DFT results

Be4Te3Se (P-43m) was studied in DFT (PBEsol), where its calculated density equals 4.992 g/cm3, its mean nearest-neighbour distance equals 2.328 Å, its length of lattice vector a equals 5.491 Å, its Te–neighbour distance averaged over the 4 closest atoms equals 2.414 Å and its Se–neighbour distance averaged over the 4 closest atoms equals 2.276 Å.
Within MACE-MPA-0 (machine-learned potential), the (10-10) surface of wurtzite ZnO (P63mc) (11.4 Å film) is found to have a surface energy of 0.89 J m⁻².
Within DFT-LDA, As substituting for S (next to 3 Nb) in NbMoSSe3 (P3m1) (1 in 6) is found to have an electronic DOS in a window of about ±0.4 eV centered on the Fermi energy of 0.395 states/eV per atom.
Within DFT-LDA, Sc2ZnO4 (Fd-3m) is found to have a m_h* (harmonic average over directions) of 0.940 mₑ.